Calculated properties

Cu₄(SO₄)Se (space group P2₁/m) was studied in r2SCAN+rVV10, where its volumetric mass density equals 5.47 g/cc, its signed distance to the hull of all other phases (positive above) equals 36 meV per atom and its cohesive energy Ec equals 4.14 eV per atom.
Within r2SCAN, NbV₂C₂ (space group R3̄m) is found to have a volumetric mass density of 6.53 g/cc, a signed distance to the hull of all other phases (positive above) of 64 meV per atom, a cohesive energy Ec of 6.77 eV per atom and a DOS at EF of 0.49 per eV per atom.